Calculations on NiAu₅ (space group Cmmm) with SevenNet-l3i5 (machine-learned potential) yield a volume of 17 Å^3/atom.
As measured, SnO2 (tetragonal, P42/mnm) has a band gap of 3.6 eV. With GW (G0W0 from r2SCAN), we obtain for SnO₂ (tin(IV) oxide) (space group P4₂/nmc) a calculated bandgap energy of 2.6 eV.
Calculations on Cs₂PbClBr₅ (space group I4mm) with DFT-LDA yield a ΔEf of -1.5 eV per atom.
Calculations on InSbO₄ (indium antimonate) (space group P2₁/c) with AFQMC yield an E_coh per atom of 4.434 eV per atom.
Calculations on Ti₄Pt₄PbSi₃ (space group I4̄2m) (constrained to the Ti₄Pt₄GeSi₃ lattice) with HSE yield a calculated minimum direct band gap of 1.553 eV.
With PET-MAD-S 1.6+D3(BJ) (machine-learned potential), we obtain for Rb2CdF2Cl2 (space group I4/mmm) (at 1.5 GPa) a lowest zone-centre optic mode frequency (negative when imaginary) of 58.65 cm⁻¹.
Calculations on In2Al3Sb5 (space group R3m) with r²SCAN yield a lowest zone-centre optic mode frequency (negative when imaginary) of 29.31 cm⁻¹, a Tr(κL)/3 at room temperature of 16.32 W/m-K, a 300 K lattice thermal conductivity (LTC) transverse to the c axis of 19.24 W/m-K and a mean phonon thermal conductivity κph at room temperature, excluding phonon-isotope scattering of 16.57 W/m-K.
With PBEsol+DMFT, we obtain for TaPdIn (space group Cmcm) a maximum dynamically screened moment of a d shell in the paramagnetic state of 0.018 Bohr magnetons, a largest instantaneous d-electron local moment of 0.738 Bohr magnetons and a quasiparticle mass renormalization of 1.008.
Calculations on Li4Ba2Ca2SbAs3 (space group Cm) with HSE yield a calculated bandgap energy of 1.1 eV.
Calculations on Hf₂Pt₂Se₇Te (space group P3m1) with DFT-LDA (remark: doubtful: the gap is so narrow that the bands may be crossed or inverted) yield a calculated minimum direct band gap of 0.721 eV.
With HSE, we obtain for ZrIrAgIn (space group F4̄3m) a lowest zone-centre optic mode frequency (negative when imaginary) of 69.23 cm⁻¹.
With BEEF-vdW, we obtain for RbHS (rubidium bisulfide) (space group Cmcm) (at 3 GPa, starting from the Ama2 structure) an enthalpy difference with respect to the Cmcm structure of 0.000 meV/atom.
Calculations on YNbSe4 (space group C2/c) (-1% biaxial strain in the (010) plane) with GGA-PBEsol (remark: without LO-TO splitting) yield an ω_max(Γ) of 278 cm⁻¹.
Calculations on Ti6N (space group P-31m) with PET-OMAD-S (machine-learned potential) yield a ΔEf of -0.6 eV per atom.
With r²SCAN, we obtain for Sn₂Ge₂STe₂Se (space group Pm) (remark: doubtful) a conduction-band effective mass of 0.20 m₀.
With GGA-PBEsol, we obtain for Mg₂Ge₃O₈ (space group C2/m) a θD from the mean sound velocity of 519.9 K.
Calculations on SrH₂ (strontium dihydride) (space group Pnma) (constrained to the CaH₂ lattice) with HSE yield a calculated bandgap energy of 4.1 eV.
Calculations on PdTeSe4 (space group C2/m) with rVV10 yield a lowest zone-centre optic mode frequency (negative when imaginary) of 60.56 cm⁻¹.
With GAM, we obtain for Ru₄NiAu (space group P4/mmm) a ΔEf of 0.2 eV per atom.
Calculations on MnFe2Ni (space group I4/mmm) (-1% biaxial strain in the (001) plane) with GGA-PBEsol (remark: doubtful) yield an out-of-plane strain ε⊥ for the (001) orientation of 0.964 %.
With GGA-PBEsol, we obtain for Al₃Pb (space group Pm3̄m) a ΔEf of 0.3 eV per atom.
Calculations on Fr₂K₆Te₃Se (space group Fmm2) with HSE yield a calculated bandgap energy of 2.4 eV.
With HSE, we obtain for La₃NAs₂ (space group Immm) a calculated bandgap energy of 0.0 eV.
With HSE, we obtain for Nb2Pt (space group I4/mcm) (at 6 GPa) a lowest zone-centre optic mode frequency (negative when imaginary) of 97.40 cm⁻¹.